Calculated properties

Calculations on hexagonal MgPbSSe (11-20) (space group P-6m2, hexagonal) (6.0 Å thick) with SCAN+rVV10 yield an E_vac − E_CBM of 4.37 eV.